Computed values

Formula, Space group, Theory, Heat of formation [eV per atom]
tetragonal Cs3 Te22, "I4/m, tetragonal", r2SCAN, -0.3
Hf2N2S, P-3m1, r2SCAN, -2.0
hexagonal P4 V6 Zr1, "P-6m2, hexagonal", r2SCAN, -1.0
monoclinic Ag2 Ge1 S2 Te1, "Cc, monoclinic", r2SCAN, -0.2
rhombohedral Ag1 F2 Li1, "R-3m, rhombohedral", r2SCAN+rVV10, -2.1
Ca4AuGa3, Pmm2, PBEsol, -0.5
CeVO3, Pnma, r2SCAN, -3.2
rhombohedral O6 Ru1 Sr3, "R-3, rhombohedral", r2SCAN+U, -2.3